First-principles data

low-density amorphous InGaZnO$_{4}$ (5.24 g/cm³), Zn atom (bonded to 4 O and 1 H; to 4 O without the defect; 1.73 Å from the defect) at interstitial H (charge -1; as H on metal; nearest metals Zn at 1.6 Å, Zn at 1.7 Å, Ga at 2.7 Å, Zn at 3.1 Å and In at 3.1 Å)
functional: HSE06 on r²SCAN geometries
remark: such values missed their lab check; a learned potential made the glass; usually not the lowest form at this charge
⁶⁷Zn NQCC (C_Q): 14.7 MHz